{"formula": "Zr3IrGa5", "sg": "P-62m", "case": "(10-10) surface, 11.5 Å film", "xc": "r2SCAN", "work function [eV]": 3.67}
{"formula": "SnCd₇S₂Se₆", "sg": "P1, no. 1", "case": "neutral selenium antisite on the sulfur site (next to 6 Cd), 32-atom cell, from the pure elements", "xc": "HSE06", "remark": "doubtful: it includes the strain energy of another functional's geometry", "formation energy [eV]": 0.05}
{"formula": "Cr₅V₄", "sg": "I4/mmm, no. 139", "xc": "r2SCAN+rVV10", "volume [Å³ per atom]": 12.0}
{"formula": "Sr2Zn3Ga5", "sg": "P-4m2", "case": "neutral Sr vacancy, 30-atom cell", "xc": "LDA", "density of states within about 0.4 eV of the Fermi level [states/eV per atom]": 0.365}
{"formula": "CoMnVSi", "sg": "F4̄3m, no. 216", "case": "(110) surface plane, 5.9 Å film", "xc": "PBEsol", "density of states within about 0.2 eV of the Fermi level [states/eV per atom]": 0.874, "spin polarisation near the Fermi level [%]": -9.26, "largest spin moment on one atom [μB]": 0.637}
{"formula": "LaBa₃O₄", "sg": "Pmn2₁, no. 31", "case": "(110) surface plane, 11.5 Å film", "xc": "r2SCAN", "work function [eV]": 2.23}
{"formula": "In₄NiPt₂", "sg": "R3̄m, no. 166", "case": "(101̄1) surface plane, 10.9 Å film", "xc": "LDA", "remark": "doubtful: it includes the strain energy of another functional's geometry", "surface energy [J/m²]": 1.05}
{"formula": "ordered Zr₀.₅Ti₀.₅AsTe₀.₅Se₀.₅", "sg": "Imm2, no. 44", "xc": "N12", "remark": "doubtful: it includes the strain energy of another functional's geometry", "energy of mixing from ZrTiAs2Te2 and ZrTiAs2Se2 in the Imm2 structure [meV/atom]": 26.73}
{"formula": "Rh₅Y₄Sr", "sg": "P4/mmm, no. 123", "xc": "PBEsol", "bulk modulus [GPa]": 102}
{"formula": "AlNiRuMn", "sg": "F4̄3m, no. 216", "case": "iron at the ruthenium position, 1 in 8", "xc": "PBEsol+DMFT", "largest lasting moment of a d shell in the paramagnet [μB]": 3.364, "largest instantaneous moment of a d shell [μB]": 3.570}
{"formula": "ordered IrIn₀.₅Ga₀.₅", "sg": "P4/mmm, no. 123", "xc": "MACE-MPA-0 (machine-learned potential)", "lowest optical phonon at the zone centre (negative if imaginary) [cm⁻¹]": 57.22}
{"formula": "Ga₄Al₂NP₃As₂", "sg": "Pm, no. 6", "xc": "r2SCAN", "energy of mixing from Ga6NP3As2 and Al6NP3As2 in the Pm structure [meV/atom]": 2.440}
{"formula": "GaFe₃Ta₂", "sg": "P6₃/mmc, no. 194", "case": "(101̄0) surface plane, 12.5 Å film", "xc": "r2SCAN", "magnetic moment [μB per atom]": 1.02}
{"formula": "beta-platinum(IV) oxide", "sg": "Pnnm, no. 58", "case": "(001) surface plane, 6.3 Å film", "xc": "LAK", "remark": "doubtful: it includes the strain energy of another functional's geometry", "surface energy [J/m²]": 2.41}
{"formula": "InNiY", "sg": "P6̄2m, no. 189", "case": "(101̄0) surface plane, 19.1 Å film", "xc": "r2SCAN+rVV10", "calculated band gap [eV]": 0.00}
{"formula": "GeSi₃C", "sg": "R3̄m, no. 166", "case": "(112̄0) surface plane, 3.6 Å film", "xc": "PBEsol", "surface energy [J/m²]": 0.91}
{"formula": "MoNi4", "sg": "I4/m", "case": "(101) surface, 6.0 Å film", "xc": "HISS+SOC", "density of states within about 0.2 eV of the Fermi level [states/eV per atom]": 0.640}
{"formula": "Ti₃C₂O", "sg": "C2/m, no. 12", "case": "neutral vacant titanium site (site 2 of 2), 36-atom cell, from the pure elements", "xc": "MACE-MPA-0 (machine-learned potential)", "formation energy [eV]": 4.87}
{"formula": "Al₃Ag₂La", "sg": "P6/mmm, no. 191", "case": "zirconium at the lanthanum position, 1 in 9", "xc": "r2SCAN", "density of states within about 0.4 eV of the Fermi level [states/eV per atom]": 0.286}
{"formula": "ThZrTiO6", "sg": "Cm", "case": "(010) surface, 7.8 Å film", "xc": "r2SCAN", "calculated smallest direct gap [eV]": 3.725}
{"formula": "NbTa₂TiC₄", "sg": "I4̄m2, no. 119", "case": "(100) surface plane, 11.0 Å film", "xc": "mBEEF", "density of states within about 0.2 eV of the Fermi level [states/eV per atom]": 0.407}
{"formula": "PbSnO3", "sg": "C2/m", "case": "(100) surface, 18.8 Å film", "xc": "PBEsol", "share of 589 nm light that the free film absorbs [%]": 0.260, "share of 193 nm light that the free film absorbs [%]": 24.75}
{"formula": "Rb2Cu2TiTe4", "sg": "C222", "xc": "r2SCAN", "lattice constant a [Å]": 6.145, "lattice constant b [Å]": 14.78, "lattice constant c [Å]": 6.143}
{"formula": "rock-salt ZrN", "sg": "Fm-3m", "case": "O substituting for N, 1 in 27", "xc": "r2SCAN", "substitution energy [eV]": -1.45}
{"formula": "Nb₃Ti₅C₄", "sg": "Cm, no. 8", "case": "neutral vacant niobium site (site 2 of 2), 24-atom cell", "xc": "PBEsol", "density of states within about 0.4 eV of the Fermi level [states/eV per atom]": 0.608}
{"formula": "ordered CdS₀.₇₅Te₀.₂₅", "sg": "R3m, no. 160", "case": "arsenic at the sulfur position (site 2 of 3), 1 in 12", "xc": "r2SCAN+rVV10", "remark": "doubtful: the moment doesn't fit the electron count, so bands are partly filled on this k-mesh", "net spin moment of the cell [μB]": 0.556, "largest spin moment on one atom [μB]": 0.070}
{"formula": "MnLiF₄", "sg": "P2₁/c, no. 14", "case": "(010) surface plane, 11.6 Å film", "xc": "HISS", "magnetic moment [μB per atom]": 0.67}
{"formula": "SnNbTi₂", "sg": "Ama2, no. 40", "xc": "r2SCAN-L", "density of states within about 0.4 eV of the Fermi level [states/eV per atom]": 1.358}
{"formula": "Ba2Sr3Al5Sn", "sg": "P-6m2", "case": "Cd substituting for Al (3-fold site), 1 in 20", "xc": "BEEF-vdW", "remark": "doubtful", "density of states within about 0.4 eV of the Fermi level [states/eV per atom]": 0.413}
{"formula": "Zn₄PdPt₂", "sg": "I4/mmm, no. 139", "xc": "optPBE-vdW", "density of states within about 0.4 eV of the Fermi level [states/eV per atom]": 0.285}
{"formula": "MoTa₆C₇", "sg": "C2/m, no. 12", "case": "scandium at the tantalum position (site 1 of 3), 1 in 18", "xc": "r2SCAN+SOC", "remark": "doubtful: it includes the strain energy of another functional's geometry", "substitution energy [eV]": -1.12}
{"formula": "BiGa₄In", "sg": "F4̄3m, no. 216", "xc": "PBEsol", "density of states within about 0.4 eV of the Fermi level [states/eV per atom]": 0.465}